Computed values

orthorhombic AuCu4Mg2Zn2 (#44)
functional: r²SCAN
density of states within about 0.4 eV of the Fermi energy: 0.274 states/eV per atom
energy relative to the composition-weighted average of AuCu4Zn4 and AuCu4Mg4 in their I4/mmm forms: -13.61 meV per atom

ScNi2Zn (P4/mmm), (110) surface, 8.8 Å film
functional: LDA
density of states within about 0.2 eV of the Fermi energy: 0.484 states/eV per atom

cation-ordered rock-salt lithium orthoniobate
functional: HSEsol
computed maximum gap around the Fermi energy: 5.465 eV
computed HOMO-LUMO gap: 5.465 eV

monoclinic Sc5HfN6 (#12)
functional: HSE06
remark: doubtful: it includes the strain energy of another functional's geometry
ΔE_f: -2.1 eV/atom

Ti2Pt3Ni3 (Pmmm)
functional: r²SCAN
unit cell dimension a: 3.712 angstrom
b: 3.795 angstrom
c: 7.553 angstrom

Ag5Al, (11-20) surface slab, film thickness ~9 Å, {110}-oriented with respect to the parent cubic axes, Cd in place of the outermost Ag
functional: r²SCAN
density of states within about 0.2 eV of the Fermi energy: 0.307 states/eV per atom

rhombohedral Sc4Zn3Si (#166), (10-10) surface, 5.4-Å-thick slab
functional: r²SCAN
mean nearest-neighbor separation: 2.741 angstrom
geometric slab thickness excluding atomic radii: 4.076 angstrom
shortest interatomic distance: 2.690 angstrom

monoclinic calcium orthovanadate (#12), substitutional cobalt impurity at the vanadium site, substituted fraction x = 1/8
functional: r²SCAN
total magnetization of the cell: 4 μB
largest atomic spin magnetic moment: 2.354 μB

trigonal Hf2Ti3N4 (#164), substitutional carbon impurity at the nitrogen site (site 2 of 2), substituted fraction x = 1/16
functional: HSE12
density of states within about 0.4 eV of the Fermi energy: 0.278 states/eV per atom

orthorhombic CaCu2O3 (#59), substitutional palladium impurity at the copper site, substituted fraction x = 1/16
functional: r2SCAN+SOC
density of states within about 0.4 eV of the Fermi energy: 0.273 states/eV per atom

orthorhombic Mo3VS4Se4 (#44), substitutional iron impurity at the molybdenum site (next to 4 S and 2 Se), substituted fraction x = 1/6
functional: r2SCAN+rVV10
density of states within about 0.4 eV of the Fermi energy: 0.127 states/eV per atom

tetragonal V3Cr (#123)
functional: HSE06
remark: doubtful: it includes the strain energy of another functional's geometry
ΔE_f: 0.2 eV/atom